Simulation summary

[PBEsol ΔSCF on r²SCAN+rVV10 geometries] bare (111)-oriented copper surface, surface Cu atom (bonded to 9 Cu, and to Al of the adsorbate; 0.1 Å below the adsorbate-free surface's top heavy atom) beside intact adsorbed AlCl3, coverage 1.14 per nm² (remark: its lab check passed, but had no case like this): BE(Cu 2p3/2) relative to the Fermi edge with single-line experimental calibration = 932.96 eV, ΔE_B(Cu 2p3/2) relative to the substrate line = 0.15 eV